an O vacancy near the interface of amorphous SiO2 on amorphous InGaZnO4 (model 2), 4.4 Å into the amorphous SiO2 from interface 1, at a site bonded to 2 Si
functional: TASK
remark: one site in one model; a metastable level in HSE06; a nearby site is lower; a lower state of another sort isn't counted; not converged with the cell's size; the same calculation in HSE06 missed its lab check
(+2/+1) charge transition level above the VBM of amorphous InGaZnO4: 1.73 eV

near-interfacial V_O defect with one N atom added, a-Al2O3 on a-InGaZnO4, within non-crystalline Al2O3, 2.0 Å from interface no. 1
functional: TASK
remark: one site in one model; a metastable level in HSE06; the glass itself may hold the carrier; includes a wider rearrangement of the stack; the same calculation in HSE06 missed its lab check
(+1/0) charge transition level above the VBM of amorphous InGaZnO4: 0.42 eV
(0/-1) charge transition level above the VBM of amorphous InGaZnO4: 0.39 eV